Simulation summary

## Ag2Sr (Imma, orthorhombic)
PBE results
ΔEf: -0.31 eV/atom

## ReMoS4 (Pm, monoclinic)
PET-MAD-S 1.6 (machine-learned potential) results
remark: doubtful: it includes the strain energy of another functional's geometry
ΔEf: -0.69 eV/atom

## AlGaAsSb (Pm, monoclinic)
PBEsol+D3(BJ) results
remark: doubtful: it includes the strain energy of another functional's geometry
ΔEf: -0.15 eV/atom

## LiCaP (P-62m)
PET-MAD-S 1.6+D3(BJ) (machine-learned potential) results
ΔEf: -1.23 eV/atom

## Ga2In2SSe3 (Cm, monoclinic)
r2SCAN results
remark: doubtful: it includes the strain energy of another functional's geometry
ΔEf: -0.68 eV/atom

## NaBiTe2 (R-3m)
SevenNet-l3i5 (machine-learned potential) results
ΔEf: -0.55 eV/atom

## TaTiCN (R3m, rhombohedral)
PET-MAD-S 1.6 (machine-learned potential) results
ΔEf: -1.29 eV/atom

## CoFeSi4 (R-3m, rhombohedral)
MACE-MPA-0 (machine-learned potential) results
ΔEf: -0.39 eV/atom

## ReMoNbS6 (Cm, monoclinic), two-dimensional structure, 1 layer thick
PBE results
remark: doubtful: it includes the strain energy of another functional's geometry
ΔEf: -0.92 eV/atom

## Cu2NbTi (P2/m, monoclinic)
PBEsol results
ΔEf: -0.01 eV/atom

## Mg3P2 (Ia-3, cubic)
PET-OMat-S (machine-learned potential) results
ΔEf: -0.68 eV/atom
experimental value: formation enthalpy -464.6 kJ/mol (298 K, relative to white phosphorus)

## Pb3Si5 (R3m, rhombohedral)
LDA results
remark: doubtful: it includes the strain energy of another functional's geometry
ΔEf: 0.35 eV/atom

## Rb2SiF6 (Fm-3m, cubic)
PBE results
ΔEf: -3.15 eV/atom
experimental value: formation enthalpy -2838 kJ/mol (single crystal, 298 K)

## NbS2Cl2 (C2/m), sheet, 1 layer
PBE+D3(BJ) results
ΔEf: -1.12 eV/atom

## Al2NiTa (I-4m2, tetragonal)
PBE results
ΔEf: -0.22 eV/atom

## CuPt-ordered In2AsSb
vdW-DF-C09 results
remark: doubtful: it includes the strain energy of another functional's geometry
ΔEf: -0.08 eV/atom